Simulation summary

Calculations on silicon at the coincidence interface joining Ru(0001) to β-Si3N4(0001) (1.58 nm² of interface per solute atom, surface cell ratio 25:3, relative rotation 30°, residual Si3N4 strain 2.6% / 2.6%) with r2SCAN meta-GGA (remark: this method missed its lab check; an idealized interface, with no sites tried inside the Si3N4; the fracture surfaces are metastable; includes a transfer of charge that parted faces wouldn't have) yield a Rice-Wang change in cleavage work per impurity atom (negative when embrittling), impurity left on the Si3N4 side of the cleaved interface of 1.43 eV and a solute effect on work of separation, ΔW_sep per unit area, solute on the Si3N4 cleavage surface of 0.14 J/m².
With RPBE, we obtain for In at the Σ3 (110) twist grain boundary in bcc Mo (one solute atom per 0.84 nm²) (remark: only its sign in r2SCAN was checked against measurements) a Rice-Wang ΔW_sep per solute, no solute migration to a better surface site after cleavage (< 0 embrittling) of -2.05 eV.
Calculations on O solute atom at the [001] symmetric tilt Σ5 (210) grain boundary in face-centred cubic Au (one solute per 0.76 nm² of boundary area) with DFT (PBEsol) (remark: only its sign in r2SCAN was checked against measurements) yield a Rice-Wang ΔW_sep per solute, no solute migration to a better surface site after cleavage (< 0 embrittling) of -1.01 eV.
Calculations on Mg replacing Ni at the Σ9 (221) symmetric tilt boundary about [1-10] in CsCl-type NiAl (one solute per 0.74 nm² of boundary area) with r2SCAN meta-GGA (remark: not checked against measurements; the cut leaves faces that lie above the crystal's plain ones) yield a solute-induced change in the work of separation per solute atom in the Rice-Wang model, lowest-energy site on either fracture surface (negative = embrittling) of -1.94 eV, a change in the Griffith work of interfacial separation due to the solute (most stable site on either fracture surface) of -0.42 J/m² and a solute segregation energy to the free surface of NiAl, substitutional bulk reference, most favourable site on either fracture surface (negative favours segregation) of -2.57 eV.
With r2SCAN meta-GGA, we obtain for interstitial H at the coincidence interface of C54 TiSi2(001) with Si-terminated 3C-SiC(111) (one solute atom per 0.59 nm², matched at 3:7 surface cells, rotated by 10.7°, SiC strained by 1.6% and 1%, with a the shortest axis and c the longest) (remark: this method missed its lab check; an idealized interface, with no sites tried inside the SiC) a Rice-Wang change in cleavage work per impurity atom (negative when embrittling), impurity left on the TiSi2 side of the cleaved interface of -0.62 eV and a solute effect on work of separation, ΔW_sep per unit area, solute on the TiSi2 cleavage surface of -0.17 J/m².
Calculations on As substituting for Si at the coincidence interface of Si-terminated CoSi2(111) with bcc Ta(110) (one solute atom per 1.22 nm², matched at 5:8 surface cells, rotated by 24.7°, Ta strained by 0.5% and -1.5%) with r2SCAN meta-GGA (remark: this method missed its lab check; an idealized interface, with no sites tried inside the Ta; the conductor would break within itself first) yield a Rice-Wang change in cleavage work per impurity atom (negative when embrittling), impurity left on the CoSi2 side of the cleaved interface of -1.17 eV and a solute effect on work of separation, ΔW_sep per unit area, solute on the CoSi2 cleavage surface of -0.15 J/m².
With r2SCAN meta-GGA, we obtain for H-segregated Cu(111)/Mo(110) coincidence interface (solute coverage 1 atom per 1.11 nm², 10:8 coincidence cell, 5.3° rotation, Mo strained 0.3% and -1.7%) (remark: this method missed its lab check; an idealized interface, with no sites tried inside the Mo; the conductor would break within itself first) a Rice-Wang embrittlement energy per solute atom, signed negative for embrittlers and positive for cohesion enhancers, solute ending up on the Cu fracture surface of -0.35 eV and a solute-induced change in work of separation, with the solute on the Cu side after fracture of -0.05 J/m².
With DFT (PBEsol), we obtain for Ni at the Cu Σ11 (332) symmetric tilt GB with [1-10] tilt axis (fcc) (one solute per 1.20 nm² of boundary area) (remark: only its sign in r2SCAN was checked against measurements) a solute-induced change in the work of separation per solute atom in the Rice-Wang model, lowest-energy site on either fracture surface (negative = embrittling) of 0.01 eV.
With r2SCAN meta-GGA, we obtain for interfacial Ge in the Cu(111)/Ti-TiN(111) coincidence interface (Ti-terminated TiN) (0.66 nm² of interface per solute atom, surface cell ratio 4:3, relative rotation 30°, residual TiN strain -2.4% / -2.4%) (remark: this method missed its lab check; an idealized interface, with no sites tried inside the TiN; the conductor would break within itself first) a Rice-Wang embrittlement energy per solute atom, signed negative for embrittlers and positive for cohesion enhancers, solute ending up on the Cu fracture surface of -0.26 eV and a solute-induced change in work of separation, with the solute on the Cu side after fracture of -0.06 J/m².
With DFT (PBEsol), we obtain for Ge at the Mo(110)/β-Si3N4(0001) coincidence interface (1.05 nm² of interface per solute atom, surface cell ratio 15:2, relative rotation 19.5°, residual Si3N4 strain 3.6% / 1.5%) (remark: the same calculation in r2SCAN missed its lab check; an idealized interface, with no sites tried inside the Si3N4; the fracture surfaces are metastable; the parted face has a broken bond, near which the guest sits; includes a transfer of charge that parted faces wouldn't have) a Rice-Wang change in cleavage work per impurity atom (negative when embrittling), impurity left on the Si3N4 side of the cleaved interface of -0.59 eV.
With RPBE, we obtain for Pd-segregated Cu(111)/Ti(0001) coincidence interface (solute coverage 1 atom per 0.66 nm², 4:3 coincidence cell, 30° rotation, Ti strained -0.6% and -0.6%) (remark: the same calculation in r2SCAN missed its lab check; an idealized interface, with no sites tried inside the Ti; the conductor would break within itself first) a Rice-Wang embrittlement energy per solute atom, signed negative for embrittlers and positive for cohesion enhancers, solute ending up on the Ti fracture surface of -0.43 eV.
Calculations on Mg substitution for Si at the (113) TB of C54 TiSi2 (1 solute atom per 0.72 nm², axes chosen with a < b < c) with r2SCAN meta-GGA (remark: not checked against measurements; the fracture surfaces are metastable) yield a Rice-Wang ΔW_sep per solute, no solute migration to a better surface site after cleavage (< 0 embrittling) of -0.30 eV, a Δ(2γ_int), solute left at its as-cleaved site of -0.07 J/m² and an E(solute at its as-cleaved free-surface site) − E(solute substituted in bulk TiSi2) of -1.92 eV.